compound, space group, system, theory, remark, formation energy [eV per atom]
CsCrS2 (cesium chromium sulfide), Immm, in the ferromagnetic phase, TM, doubtful: it includes the strain energy of another functional's geometry, -0.91
perovskite potassium magnesium fluoride, -, -, r²SCAN, -, -3.61
Ca-Ag-Ga compound Ca3Ag2Ga, P4/mmm, -, OFR2, doubtful: it includes the strain energy of another functional's geometry, -0.31
La4GePTe2, Imma, "Imma ordering, 62% unlike pairs", HSE, doubtful: it includes the strain energy of another functional's geometry, -1.66
CuSiP2, Ima2, -, GGA-PBEsol, -, -0.14
SrLi2Ag, Cmcm, -, GGA-PBEsol, -, -0.14
Sc2TiN3, Cmmm, -, r²SCAN+D3(BJ), -, -2.18
Ni10AlGaAs2, I4/mmm, -, HSE, -, -0.38
Mg2Hg2STe3, Pmmm, -, r²SCAN, -, -0.56
HfSnS2Te2, P-3m1, -, r²SCAN, doubtful: it includes the strain energy of another functional's geometry, -0.73
NiPt5, P4/mmm, -, GGA-PBEsol, -, -0.03
Mg-Ta-Ni compound MgTaNi2, P4/mmm, -, HSE, -, -0.18
Hf2TeSe, P-6m2, -, r²SCAN, -, -0.91
Ru-Pd-Ni compound Ru6Pd5Ni, Immm, -, GGA-PBEsol, -, 0.26
Ti7Te, Fm-3m, -, GGA-PBEsol, -, -0.16
Ti-Ni-In compound Ti2Ni2In, P4/mbm, -, OFR2, -, -0.45